CaAu₄Zn₂Sn intermetallic in R3̄m by r²SCAN → volume-specific absorption cross-section σ_abs/V of a small sphere in H₂O (400–700 nm) 12 μm²/μm³, volume-specific absorption cross-section σ_abs/V of a small sphere in H₂O (700–1350 nm) 2.9 μm²/μm³
Pd₂Cu₉Au intermetallic in P4/mmm by r²SCAN → volume-specific absorption cross-section σ_abs/V of a small sphere in H₂O (400–700 nm) 22 μm²/μm³, volume-specific absorption cross-section σ_abs/V of a small sphere in H₂O (700–1350 nm) 3.7 μm²/μm³
barium hafnium oxide (Ba₂Hf₇O₁₆) in R3̄ by r²SCAN → dE_g/dP 13.0 meV/GPa, calculated band-gap deformation potential dE_g/d ln V -2.55 eV, calculated direct band gap deformation potential ∂E_g,dir/∂ln V -1.98 eV, bulk modulus (K) 197 GPa
strontium gold aluminum germanide (Sr₃AuAl₃Ge₂) in P6̄2m by r²SCAN → DOS(E_F) 0.17 per eV per atom